* Sn3Sb2Te6 (C2/m): GGA-PBEsol cell volume per atom 31.6 Å³ per atom